Compound & Symmetry & Functional & Remark & ΔE relative to Ibam [meV atom⁻¹] \\
\hline
SiSe2 (silicon diselenide) & I-42d, No. 122 & PBEsol+D3(BJ) & doubtful: it includes the strain energy of another functional's geometry & -36.56 \\